Calculated properties

linear response in PBEsol gives Al2TiLi4 (I4/mmm, No. 139) an electron-phonon coupling strength of 0.33.

linear response in PBEsol predicts that Pd2AgHg (I4/mmm) has an electron-phonon coupling strength of 0.09.

linear response in PBEsol gives Au2LaBaSb2 (P-3m1, No. 164) an electron-phonon coupling strength of 0.59.

linear response in PBEsol predicts that Ga4Re (Im-3m, No. 229) has an electron-phonon coupling strength of 0.70.

linear response in PBEsol predicts that WC-type MoP has an electron-phonon coupling strength of 0.27.

linear response in PBEsol gives In3ZnBa (I4mm, No. 107) an electron-phonon coupling strength of 0.41.

linear response in PBEsol gives Rh2KAs2 (I4/mmm, No. 139) an electron-phonon coupling strength of 0.26.

linear response in r2SCAN gives AgMg9Si5 (I-4, No. 82) an electron-phonon coupling strength of 0.20.

linear response in PBEsol gives BiPd (P6_3/mmc, No. 194) an electron-phonon coupling strength of 0.47.

linear response in PBEsol predicts that LaPd5 (Cmmm) has an electron-phonon coupling strength of 0.16.

linear response in PBEsol gives C15 YIr2 (Fd-3m) an electron-phonon coupling strength of 0.32.

linear response in PBEsol predicts that GaY2Li (Fm-3m, No. 225) has an electron-phonon coupling strength of 0.14.